First-principles data

When the gas-phase protolysis MoF6 + CH3CH2OH → Mo(CH3CH2O)F5 + HF is calculated with ωB97X-D3(BJ), the Mo–O internuclear separation for the new bond in the first-listed product is 1.79 angstrom, the BO_Mayer(Mo–O) of the new bond in product 1 is 1.18, the Hirshfeld partial charge on the Mo atom of the first product is 1.08 e, the new H–F bond length in the second product is 0.93 angstrom and the Mayer's bond order for the new hydrogen-fluorine bond in the second-listed product is 0.97.

We ran ωB97X-D3(BJ) on the reactant complex of the gas-phase ligand exchange MoO2(acac)2 + BH3 → MoH(O)2(acac) + BH2OC(CH3)(CHC(CH3)(O)) (singlet; acac: acetylacetonate) and found that its r(Mo–O) of the scissile bond is 1.96 angstrom, its Mo-O MBO (bond broken on reaction) is 1.12, its r(B–H) of the scissile bond is 1.22 angstrom, its B-H MBO (bond broken on reaction) is 0.96, its Mo-H internuclear distance for the bond formed in going from reactants to products is 3.48 angstrom and its Mo-H Mayer bond order (bond formed by the reaction) is 0.00.